DFT results

With r2SCAN+rVV10, we obtain for BeCaC (No. 129) a calculated energy gap of 0.0 eV.
Calculations on BaHgGe (P-6m2) with r2SCAN, from the optical spectrum yield an ωp,intra of 1.55 eV.
With PET-MAD, in a cluster expansion on structures that the potential relaxed and DFT didn't, we obtain for LiSrSnGe (Cmcm) (pair: Ge Sn) (remark: or higher) a complete disordering temperature (MLIP-based cluster expansion) of 4000 K.
Calculations on ZnBaAsH (No. 156) with r²SCAN yield a formation enthalpy of -0.9 eV per atom.